We ran r2SCAN meta-GGA on Ba2SnGe2 (space group Cmmm) and found that its CIELAB lightness is 70, its a* is -1, its CIELAB yellow-blue coordinate b* is 0.00 and its C* is 1.
We ran r2SCAN + spin-orbit coupling on tetragonal Sc2CaBaF10 (space group I4/mmm) and found that its r2SCAN band gap with spin-orbit coupling is 6.74 eV.
When triclinic C20H11N3 (space group P-1) is calculated with r2SCAN+rVV10, the carbon 2p occupation number per atom is 2.7, the centroid of the occupied C 2p PDOS (E_VBM = 0) is -5.37 eV, the hydrogen 1s occupation number per atom is 0.7, the centroid of the occupied H 1s PDOS (E_VBM = 0) is -6.49 eV, the nitrogen 2p occupation number per atom is 3.6 and the centroid of the occupied N 2p PDOS (E_VBM = 0) is -4.80 eV.
When monoclinic Cu3Pt8B2 (space group C2/m) is calculated with r2SCAN meta-GGA, the width of the photon-energy range with hyperbolic dispersion is 0.00 eV and the interband ε2 averaged over 800–2500 nm is 42.